Q: What does HSE06 on r²SCAN geometries give for an O atom (neighbours Ga at 1.89 Å (which has 5 O), Zn at 2.20 Å (4 O), In at 2.20 Å (6 O), In at 2.21 Å (5 O), Zn at 2.47 Å (4 O); 2.78 Å from the defect) at an O vacancy holding one H (charge +1; as H on metal; the missing O was bonded to 2 In and 2 Zn; nearest metals Zn at 1.7 Å, Zn at 2.0 Å, In at 2.1 Å, In at 3.0 Å and In at 3.5 Å) in amorphous InGaZnO<sub>4</sub> generated with a cooling rate of 270 K/ps (remark: such values missed their lab check; a learned potential made the glass)?
A: The ¹⁷O quadrupole coupling constant (C_Q) is -1.49 MHz and the quadrupole asymmetry parameter η is 0.59.